SnRh₂As(101̄) surface [P2₁/m] by r2SCAN+rVV10 => electron work function 4.85 eV
TiP₂ (titanium diphosphide) [I4/mcm], (101) face by r2SCAN => electron work function 4.85 eV
Ti₁₃Se₈S₁₈(0001) surface [P3̄m1] by r2SCAN+rVV10 => electron work function 6.28 eV
CoScSb(110) surface [F4̄3m] by r2SCAN => electron work function 3.94 eV
IrRe₃Y₂(011̄2) surface [R3̄m] by r2SCAN => electron work function 3.82 eV
AlGaPt(011̄2) surface [R3̄m] by r2SCAN => electron work function 4.24 eV
Sn₄Ni(011̄2) surface [P3₁21], no spin by r2SCAN => electron work function 4.27 eV
Al₂Rh₃Ta(103) surface [P4/mmm] by r2SCAN => electron work function 4.92 eV
YAl2Si2 [P-3m1], (0001) surface by r2SCAN => electron work function 4.20 eV
AuPt₇Mg₂(113) surface [P4/mmm] by r2SCAN => electron work function 4.80 eV
Ti₃Sb(011) surface [Cmme] by r2SCAN => electron work function 3.91 eV
PtGe₅As₂(101̄) surface [P1̄] by r2SCAN+rVV10 => electron work function 4.65 eV
Pt₂NiHf₃(100) surface [Pnma], no spin by r2SCAN => electron work function 4.45 eV
FeMoN2 [P63/mmc], (10-10) surface by r2SCAN => electron work function 4.87 eV
Ta₂La₂C₃(101̄) surface [C2/m] by r2SCAN => electron work function 3.53 eV
Pd₇Ni₅(302̄) surface [C2/m] by r2SCAN => electron work function 4.77 eV